Computed values

crystal	symmetry	method	optical dielectric constant	wavenumber of the lowest optical phonon at the Γ point [cm⁻¹]	highest zone-centre vibrational frequency including the LO shift [cm⁻¹]
monoclinic Ga₂O₇Si₂	P2₁/c, #14	r²SCAN	3.03	101	1236
orthorhombic O₃SrZn₂	Immm, #71	r²SCAN	4.14	96	647